Simulation summary

* Al₅Ag₇Y (C2): optB88-vdW density of electronic states g(E) within roughly 0.4 eV on either side of the Fermi level 0.298 states/eV per atom
* Nb2C (P-3m1): r²SCAN+rVV10 density of electronic states g(E) within roughly 0.4 eV on either side of the Fermi level 0.394 states/eV per atom
* AlZn₄Au₃Sr₂ (C222), mercury substituting for gold (5-fold site), on 1 of 9 sublattice sites: HSE06 substitutional energy 0.62 eV
* MnPt3O8, neutral O vacancy (next to 3 Pt) in a sheet, 36-atom cell: PBEsol (remark: not the ground state) EA 6.12 eV
* Pb₂SrTe₂Se (C2/m): LDA (remark: doubtful: it includes the strain energy of another functional's geometry) heat of formation -0.87 eV/atom
* AlCr₈Ta₂Hf (P3m1), zirconium substituting for tantalum (next to 12 Cr, 3 Hf and 1 Ta), on 1 of 6 sublattice sites: PBEsol substitutional energy 0.42 eV
* Sc4C2F (R-3m), (11-20) surface, 4.9 Å film: HSE06 density of electronic states g(E) within roughly 0.2 eV on either side of the Fermi level 0.329 states/eV per atom
* AgZr₄ (I4/mmm), cadmium substituting for silver, on 1 of 5 sublattice sites: r2SCAN unit-cell parameter a 3.195 Å, lattice parameter c 21.62 Å, average distance from the dopant site to its 12 nearest neighbors 3.106 Å, relative variation of the volume per atom 0.580 %
* CdZn4S3Se2 (I-4m2): vdW-DF2 orientationally averaged effective hole mass (harmonic average) 0.308 m₀
* Au₂Ca₂PSb (P3m1), neutral calcium vacancy defect (site 1 of 2), 24 atoms per supercell: PBEsol (remark: doubtful) density of electronic states g(E) within roughly 0.4 eV on either side of the Fermi level 0.256 states/eV per atom
* GaInLa₂ (Fm3̄m): PET-OMat-S (machine-learned potential) V/N 29.1 Å³ per atom
* SnPdScLi (F4̄3m): HSE06 computed minimum vertical band gap 1.174 eV